{"compound": "Ba4Sn", "space_group": "I4/m", "method": "PBEsol", "minimum optical phonon frequency ω_min at the Γ point (imaginary modes negative) [cm⁻¹]": 48.39}
{"compound": "Nb4CuTe8", "space_group": "F-43m, No. 216", "method": "PET-OMat-S (machine-learned potential)", "minimum optical phonon frequency ω_min at the Γ point (imaginary modes negative) [cm⁻¹]": 41.24}
{"compound": "Y2Ru2Ga3", "space_group": "C2/m, No. 12", "method": "SevenNet-l3i5 (machine-learned potential)", "minimum optical phonon frequency ω_min at the Γ point (imaginary modes negative) [cm⁻¹]": 80.68}
{"compound": "Ba2NiAs2", "space_group": "I4/mmm", "method": "PET-OMat-S (machine-learned potential)", "minimum optical phonon frequency ω_min at the Γ point (imaginary modes negative) [cm⁻¹]": 31.67}
{"compound": "ordered Sc0.4In0.2Ga0.4N", "space_group": "I4mm, No. 107", "method": "PET-OMAD-S (machine-learned potential)", "minimum optical phonon frequency ω_min at the Γ point (imaginary modes negative) [cm⁻¹]": -156.7}
{"compound": "C3H5N3O4", "space_group": "Cc, No. 9", "system": "P = 6 GPa", "method": "r2SCAN+D3(BJ)", "minimum optical phonon frequency ω_min at the Γ point (imaginary modes negative) [cm⁻¹]": 80.96}
{"compound": "Cd2ZnS2Se", "space_group": "P3m1", "system": "at 6 GPa", "method": "LDA", "minimum optical phonon frequency ω_min at the Γ point (imaginary modes negative) [cm⁻¹]": 22.48}
{"compound": "MnCo2Ni", "space_group": "I-4m2", "method": "SevenNet-l3i5 (machine-learned potential)", "minimum optical phonon frequency ω_min at the Γ point (imaginary modes negative) [cm⁻¹]": 171.0}
{"compound": "Y5Zn3", "space_group": "P63/mcm, No. 193", "method": "SevenNet-0 (machine-learned potential)", "minimum optical phonon frequency ω_min at the Γ point (imaginary modes negative) [cm⁻¹]": -37.31}
{"compound": "SrCd2N2", "space_group": "P-3m1, No. 164", "method": "PBEsol", "minimum optical phonon frequency ω_min at the Γ point (imaginary modes negative) [cm⁻¹]": 104.7}
{"compound": "ordered SnS0.75Te0.25", "space_group": "Amm2, No. 38", "method": "PBEsol", "minimum optical phonon frequency ω_min at the Γ point (imaginary modes negative) [cm⁻¹]": -62.09}
{"compound": "Ti2SiBiTe2", "space_group": "P-4m2", "method": "HSE06+D3(BJ)", "minimum optical phonon frequency ω_min at the Γ point (imaginary modes negative) [cm⁻¹]": 78.04}